- GaBP2 in P3m1, No. 156: PET-OMat-S (machine-learned potential) volume per atom 16 Å3/atom
- lead zirconate titanate 50/50 in Fm-3m, No. 225: PBEsol theoretical smallest valence-to-conduction band gap at the same k-point 2.441 eV
- Al7RhTi4 in Pmmm, No. 47: r²SCAN density of states N(E) averaged over approximately EF ± 0.4 eV 0.594 states/eV per atom
- Zr3CN in R-3, -3% biaxial strain in the (0001) plane: PBEsol density of states N(E) averaged over approximately EF ± 0.2 eV 0.669 states/eV per atom, strain-induced change in total energy 33.38 meV per atom, direction-averaged in-plane stress σip (positive for tension) -12.57 GPa
- AuMn in Pm-3m, No. 221, uniaxial [001] strain of +1%, laterally clamped: r²SCAN density of states N(E) averaged over approximately EF ± 0.4 eV 0.375 states/eV per atom, maximum local spin moment 4.176 μB [expt.: unstrained AuMn (distorted CsCl type, P4/mmm): ordered moment = 3.5 μB (for Mn)]
- FeNaS2 in P41212, No. 92: HSEsol theoretical smallest valence-to-conduction band gap at the same k-point 2.126 eV, maximum local spin moment 3.565 μB
- SiMoN2F4 in Amm2: HSE06@PBE theoretical smallest valence-to-conduction band gap at the same k-point 3.796 eV
- Zn2GeSiN4 in Pc, No. 7, +3% isotropic strain within the (010) plane: HSE06@PBE theoretical smallest valence-to-conduction band gap at the same k-point 3.690 eV